Q: What does DD-PBE0 give for F_O in low-density a-InGaZnO4 (4.75 g/cm³) (where the host O had one 2.06 Å bond to Zn and two bonds to In of 2.07 and 2.09 Å) (remark: a learned potential made the glass; not checked against measurements; one site in one model)?
A: The (+1/−1) CTL below the CBM is 0.65 eV.